DFT results

orthorhombic AgYBaTe₃ in Cmcm | HSE06 | calculated least direct gap 1.68 eV | calculated band gap with spin-orbit coupling 1.09 eV | calculated least direct gap with spin-orbit coupling 1.48 eV
triclinic CrSrTl₂Cl₆ in P-1 | HSE06 | calculated least direct gap 3.29 eV | calculated band gap with spin-orbit coupling 3.15 eV
rhombohedral MnZnCa₃O₆ in R-3c | r2SCAN+U | calculated least direct gap 3.12 eV
Sb2Se in P1 | HSE06 | calculated least direct gap 0.90 eV | calculated band gap with spin-orbit coupling 0.64 eV | calculated least direct gap with spin-orbit coupling 0.82 eV
trigonal YCsSeS in P-3m1 | HSE06 | calculated least direct gap 3.41 eV | calculated band gap with spin-orbit coupling 2.41 eV | calculated least direct gap with spin-orbit coupling 3.31 eV
tetragonal SnGa₂MgAs₄ in I-42m | HSE06 | calculated least direct gap 1.17 eV | calculated band gap with spin-orbit coupling 1.05 eV | calculated least direct gap with spin-orbit coupling 1.05 eV
N2BrCl in C2/c | HSE06 | calculated least direct gap 3.35 eV | calculated band gap with spin-orbit coupling 3.27 eV
monoclinic Al₂NiO₄ in Cm | HSE06 | calculated least direct gap 3.93 eV
rhombohedral AlF₃ | GW (G0W0 from r2SCAN) | calculated least direct gap 13.74 eV | quasiparticle weight at valence top 0.84 | quasiparticle weight at conduction bottom 0.91 [observed: band gap = 11.0 eV (approximate value)]
monoclinic Fr₃S₂O₈ in C2/m | HSE06 | calculated least direct gap 0.57 eV | calculated band gap with spin-orbit coupling 0.57 eV
orthorhombic ScMn₂O₅ in Pbam | HSE06 | calculated least direct gap 3.14 eV
KLiOsBr6 in P-31c | r2SCAN+rVV10 | calculated least direct gap 0.35 eV | calculated band gap with spin-orbit coupling 0.17 eV
monoclinic AgK₂Rb₃F₆ in C2/m | HSE06 | calculated least direct gap 5.16 eV | calculated band gap with spin-orbit coupling 5.05 eV
triclinic C₆H₇Cl₂N in P-1 | HSE06 | calculated least direct gap 3.78 eV | calculated band gap with spin-orbit coupling 3.76 eV
tetragonal SnTlSbBr₆ in P4₂nm | r2SCAN+rVV10 | calculated least direct gap 1.89 eV | calculated band gap with spin-orbit coupling 1.34 eV
orthorhombic PuSc₂MnO₈ in Cmmm | HSE06 | calculated least direct gap 2.04 eV
triclinic Mn₃Fe₂SnP₆O₂₄ in P1 | HSE06 | calculated least direct gap 1.21 eV | calculated band gap with spin-orbit coupling 1.21 eV
triclinic Ca₂MgV₂O₈·2H₂O in P-1 | HSE06 | calculated least direct gap 5.51 eV | calculated band gap with spin-orbit coupling 5.35 eV
ZnCr2O4 in Fd-3m | HSE06 | calculated least direct gap 4.59 eV
tetragonal CdRb₂GeTe₄ in I-42m | HSE06 | calculated least direct gap 1.56 eV | calculated band gap with spin-orbit coupling 1.04 eV | calculated least direct gap with spin-orbit coupling 1.50 eV
orthorhombic MgBa₂S₃ in Pnma | HSE06 | calculated least direct gap 3.23 eV | calculated band gap with spin-orbit coupling 3.21 eV
rhombohedral PuY₃Na₃Se₈ in R-3m | r2SCAN+rVV10 | calculated least direct gap 0.82 eV | calculated band gap with spin-orbit coupling 0.57 eV
triclinic C₁₃H₁₈O₂ in P-1 | HSE06 | calculated least direct gap 5.78 eV | calculated band gap with spin-orbit coupling 5.78 eV
monoclinic C₆H₆Au₂N₄Sn in C2/c | HSE06 | calculated least direct gap 2.80 eV | calculated band gap with spin-orbit coupling 2.61 eV | calculated least direct gap with spin-orbit coupling 2.62 eV